Computed values

interstitial oxygen near the interface between amorphous Al2O3 and the underlying amorphous SiO2, 2.0 Å from interface 1 in a-Al2O3, bonded to 3 Al for q = +2 and to 4 Al for q = -2 | HISS (remark: one site in one model; a metastable level in HSE06; includes a wider rearrangement of the stack; not converged with the cell's size; an unsure charge correction; the same calculation in HSE06 missed its lab check) | Fermi level above the amorphous Al2O3 VBM at which charge states -1 and -2 have equal formation energy: 1.35 eV